Simulation summary

At the r²SCAN+rVV10 level, WTa3Te8 (P-6m2) (at 8 GPa) shows a cell volume per atom of 24 Å3/atom.

According to PBEsol, Al$_{4}$GeSb$_{2}$Se (I-42m) (on the lattice of Ga4GeSb2Se) has an elastic modulus C$_{13}$ of 44.67 GPa, an elastic modulus C$_{33}$ of 85.83 GPa, an elastic modulus C$_{44}$ of 37.87 GPa, a Poisson's ratio (Voigt–Reuss–Hill average) of 0.283, a polycrystalline P-wave velocity of 4.948 km/s and a S-wave velocity of the polycrystalline material of 2.721 km/s.